First-principles data

Compound & Case & Theory & Remark & Result \\
\hline
α-cristobalite SiO2(101) with 4.9 single silanols per nm² & reaction Zn-O-H* + LaCp3 → Zn-O-La(C5H5)2* + CpH (next cycle's ligand exchange; following O-H* + ZnMe2 → O-ZnMe* + CH4 and then O-ZnMe* + H2O → O-Zn(OH)* + CH4; the grafted Zn is bonded to one O and one OH of the surface), 1.63 nm² cell & HSE06-D3(BJ)//r2SCAN+rVV10 & other bonds change too & calculated transition-state bandgap of the thin slab with surface states included 4.50 eV; calculated electronic gap of the thin slab model with its surface states following the reaction and release of any volatile product 4.74 eV; position of the slab's highest filled level on the vacuum scale following the reaction and release of any volatile product -6.14 eV; E_LUMO of the reacted slab vs. vacuum (any gas-phase product removed) -1.39 eV \\
bare amorphous Al2O3 & etch step *OH + *OH → *O + H2O(g) (H2O forming from OH and a neighbouring OH; once the site has reacted with 2 HF), at a site with one O that starts bonded to H at 0.97, Al at 1.86 and Al at 1.87 Å, whose 0.97 Å bond breaks, 1.11 nm² cell & HSE06-D3(BJ)//r2SCAN+rVV10 & one patch of a glass that a learned potential made & calculated transition-state bandgap of the thin slab with surface states 5.48 eV; calculated E_LUMO − E_HOMO of the reacted thin slab (surface states counted, any gas product removed) 5.36 eV; highest occupied orbital energy ε_HOMO of the slab relative to E_vac (post-step, any volatile product removed) -8.30 eV; E_LUMO − E_vac of the slab (after the step, any gaseous product desorbed) -2.94 eV \\
a-Si3N4 (4.3 F nm⁻², 4.3 NH nm⁻²) & etch step (*N)3SiF + H(g) → (*N)2SiF• + *NH (H• breaking the Si-N back bond, from the N side), initial bond lengths at the reacting Si: Si–F 1.58, Si–N 1.73, 1.77 and 1.80 Å, cleaved bond 1.73 Å, 1.16 nm² supercell & HSE06-D3(BJ)//r2SCAN+rVV10 & its edge-sharing tetrahedra may be unusually reactive; one patch of a glass that a learned potential made; one site of one small amorphous model; other bonds change too; the surface is metastable, as it has a lower form & calculated Eg of the thin slab with adsorbed products, surface states included 1.93 eV \\